orthorhombic YGa₂ (space group No. 74); DFT-r2SCAN; calculated band gap E_g: 0.00 eV; vs observed: YGa2 (C32, P6/mmm): band gap 0 eV (a metal, no gap)
trigonal YSc₂As₃ (space group No. 164); DFT-HSE06; calculated band gap E_g: 0.00 eV